First-principles data

crystal & case & functional & remark & solution energy (taking up rock-salt CaO and giving off rutile TiO2) [eV per Ca] & doping-induced shift of the dopant-side vacuum level relative to the far-side vacuum level [eV] \\
\hline
freestanding anatase (I41/amd) TiO$_{2}$ (101) slab with 6 cation layers & 2×1 cell, bare, doped with 1 Ca for Ti and 1 O vacancy per 39 Å² cell, dopants in the second cation layer & PBEsol on r2SCAN+rVV10 geometries & not checked against measurements & 1.219 & -0.03 \\